First-principles data

Within DD-PBE0 on HSE06 geometries, the complex formed by a substitutional zinc impurity and cobalt in an interstitial position in silicon (charge -1, spin 1, about C3v symmetry, nucleus: Co with 1 Zn at 2.40 Å and 9 Si at 2.48 to 2.78 Å, part of the defect and with the most spin) (remark: not checked against measurements) is found to have a ⁵⁹Co NQCC of 14.7 MHz.